First-principles data

With DFT (r2SCAN), we obtain for La₂RhAgZn (P2₁/m) an interband ε2 (3 eV) of 13 and an interband ε2 (5 eV) of 5.7.
Calculations on Ca₃Al₂Si₄ (C2/m) with DFT (r2SCAN) yield an interband ε2 (0.5 eV) of 12, an interband ε2 (0.75 eV) of 10, an interband ε2 (1 eV) of 7.7, an interband ε2 (1.25 eV) of 12, an interband ε2 (1.5 eV) of 23 and an interband ε2 (2 eV) of 21.
With DFT (r2SCAN), we obtain for Pd₉PtSn₂ (P4/mmm) an interband ε2 (0.5 eV) of 110, an interband ε2 (0.75 eV) of 58, an interband ε2 (1 eV) of 53, an interband ε2 (1.25 eV) of 44, an interband ε2 (1.5 eV) of 32 and an interband ε2 (2 eV) of 22.
With DFT (r2SCAN), we obtain for YTiAs (P4/nmm) an interband ε2 (3 eV) of 11 and an interband ε2 (5 eV) of 8.1.
Calculations on NbMnSi (P4/nmm) with DFT (r2SCAN) yield an interband ε2 (0.5 eV) of 49, an interband ε2 (0.75 eV) of 46, an interband ε2 (1 eV) of 41, an interband ε2 (1.25 eV) of 30, an interband ε2 (1.5 eV) of 26 and an interband ε2 (2 eV) of 23.
With DFT (r2SCAN), we obtain for SrNb₅O₈ (P4/m) an interband ε2 (3 eV) of 6.9 and an interband ε2 (5 eV) of 7.5.
With DFT (r2SCAN), we obtain for Rh₂ZnSn₂ (P4/mbm) an interband ε2 (0.5 eV) of 73, an interband ε2 (0.75 eV) of 33, an interband ε2 (1 eV) of 18, an interband ε2 (1.25 eV) of 21, an interband ε2 (1.5 eV) of 20 and an interband ε2 (2 eV) of 17.
Calculations on Pd2Pt9In (P4/mmm) with DFT (r2SCAN) yield an interband ε2 (3 eV) of 11 and an interband ε2 (5 eV) of 4.6.
Calculations on BiSc₂O₂ (I4/mmm) with DFT (r2SCAN) yield an interband ε2 (0.5 eV) of 14, an interband ε2 (0.75 eV) of 2.7, an interband ε2 (1 eV) of 1.0, an interband ε2 (1.25 eV) of 0.47, an interband ε2 (1.5 eV) of 1.1 and an interband ε2 (2 eV) of 3.9.
With DFT (r2SCAN), we obtain for Pd₆AuTe (Fm3̄m) an interband ε2 (0.5 eV) of 65, an interband ε2 (0.75 eV) of 65, an interband ε2 (1 eV) of 56, an interband ε2 (1.25 eV) of 40, an interband ε2 (1.5 eV) of 36 and an interband ε2 (2 eV) of 22.
With r2SCAN+rVV10, we obtain for MgSc₆Te₈ (Fm3̄m) an interband ε2 (0.5 eV) of 4.5, an interband ε2 (0.75 eV) of 6.7, an interband ε2 (1 eV) of 5.9, an interband ε2 (1.25 eV) of 3.3, an interband ε2 (1.5 eV) of 1.8 and an interband ε2 (2 eV) of 2.9.
Calculations on HfPt₉Al₂ (P4/mmm) with DFT (r2SCAN) yield an interband ε2 (0.5 eV) of 24, an interband ε2 (0.75 eV) of 31, an interband ε2 (1 eV) of 26, an interband ε2 (1.25 eV) of 24, an interband ε2 (1.5 eV) of 23 and an interband ε2 (2 eV) of 34.
Calculations on Ba₂CuSbO₆ (I4/mmm) with DFT (r2SCAN) yield an interband ε2 (3 eV) of 1.1 and an interband ε2 (5 eV) of 1.7.
Calculations on Sc₅CuAl₄ (P4/mmm) with DFT (r2SCAN) yield an interband ε2 (3 eV) of 12 and an interband ε2 (5 eV) of 8.3.
Calculations on BaRuZn2Ge (P4/mmm) with DFT (r2SCAN) yield an interband ε2 (3 eV) of 14 and an interband ε2 (5 eV) of 7.9.
With DFT (r2SCAN), we obtain for MgPtZn₄ (P6/mmm) an interband ε2 (0.5 eV) of 46, an interband ε2 (0.75 eV) of 47, an interband ε2 (1 eV) of 33, an interband ε2 (1.25 eV) of 31, an interband ε2 (1.5 eV) of 26 and an interband ε2 (2 eV) of 21.
With DFT (r2SCAN), we obtain for ordered Hf₀.₅Zr₀.₅Pd (P4/mmm) an interband ε2 (3 eV) of 3.7 and an interband ε2 (5 eV) of 12.
Calculations on Sr₃Pt₄Al₄ (I4̄3m) with DFT (r2SCAN) yield an interband ε2 (3 eV) of 10 and an interband ε2 (5 eV) of 5.3.
With DFT (r2SCAN), we obtain for BaCa₂Zn₄ (Immm) an interband ε2 (3 eV) of 3.2 and an interband ε2 (5 eV) of 4.1.
Calculations on Ba2Mg3Pd2 (C2/m) with DFT (r2SCAN) yield an interband ε2 (3 eV) of 7.2 and an interband ε2 (5 eV) of 3.1.
With DFT (r2SCAN), we obtain for Y₃CoAl₃Si₂ (P6̄2m) an interband ε2 (3 eV) of 19 and an interband ε2 (5 eV) of 9.4.
With DFT (r2SCAN), we obtain for Pd₆SbAs₂ (C2/m) an interband ε2 (3 eV) of 11 and an interband ε2 (5 eV) of 7.4.
With DFT (r2SCAN), we obtain for Sr₂PdPt₃Ga₄ (P4̄m2) an interband ε2 (3 eV) of 6.7 and an interband ε2 (5 eV) of 4.6.
With DFT (r2SCAN), we obtain for PdPtAgSb (F4̄3m) an interband ε2 (3 eV) of 12 and an interband ε2 (5 eV) of 6.9.
With DFT (r2SCAN), we obtain for Ru₂ZnSi (Cmcm) an interband ε2 (3 eV) of 12 and an interband ε2 (5 eV) of 8.3.
With DFT (r2SCAN), we obtain for Lu3Ni7B2 (P63/mmc) an interband ε2 (3 eV) of 12 and an interband ε2 (5 eV) of 7.5.
Calculations on CeAg₂Ge₂ (I4/mmm) with DFT (r2SCAN) yield an interband ε2 (0.5 eV) of 17, an interband ε2 (0.75 eV) of 40, an interband ε2 (1 eV) of 39, an interband ε2 (1.25 eV) of 27, an interband ε2 (1.5 eV) of 20 and an interband ε2 (2 eV) of 17.
Calculations on La₂IrZn₃Ge₄ (P4̄m2) with DFT (r2SCAN) yield an interband ε2 (0.5 eV) of 76, an interband ε2 (0.75 eV) of 52, an interband ε2 (1 eV) of 34, an interband ε2 (1.25 eV) of 30, an interband ε2 (1.5 eV) of 28 and an interband ε2 (2 eV) of 23.
With DFT (r2SCAN), we obtain for ZrTi3In2N2 (P3m1) an interband ε2 (0.5 eV) of 45, an interband ε2 (0.75 eV) of 35, an interband ε2 (1 eV) of 29, an interband ε2 (1.25 eV) of 28, an interband ε2 (1.5 eV) of 27 and an interband ε2 (2 eV) of 22.
Calculations on La3Ir2Pd2Sn4 (Immm) with DFT (r2SCAN) yield an interband ε2 (3 eV) of 12 and an interband ε2 (5 eV) of 8.3.
Calculations on CaPtSn₃ (I4mm) with DFT (r2SCAN) yield an interband ε2 (3 eV) of 15 and an interband ε2 (5 eV) of 6.2.
Calculations on Y12Pd5In (Immm) with DFT (r2SCAN) yield an interband ε2 (0.5 eV) of 55, an interband ε2 (0.75 eV) of 46, an interband ε2 (1 eV) of 43, an interband ε2 (1.25 eV) of 32, an interband ε2 (1.5 eV) of 25 and an interband ε2 (2 eV) of 17.